Calculated properties

Bi2FeAlO6 (space group P4/mmm, tetragonal), under 3 GPa pressure
functional: SevenNet-l3i5 (machine-learned potential)
volume: 11 Å³/atom

W3MoC4 (space group Amm2), +2.25% uniaxial strain along [100]
functional: LAK
density of states within about 0.2 eV of the Fermi level: 0.139 states/eV per atom